Calculated properties

When Ni(CH2CHCH2) adsorbed on the Ni (111) facet is calculated with rev-vdW-DF2, the net adsorbate charge (Bader partitioning of the electron density) is 0.21 e, the Δφ on adsorption at 0.85 nm² per adsorbate is -0.82 eV and the highest harmonic vibrational frequency of the adsorbate is 3120 cm-1.